Simulation summary

ScTi2Se4 [C2/m] was studied in r2SCAN, where its calculated band gap E_g equals 0.0 eV.
Within r2SCAN+rVV10, In2AuAgSe4 [Pc] is found to have a shear modulus of elasticity of 11 GPa and a Young modulus of 29 GPa.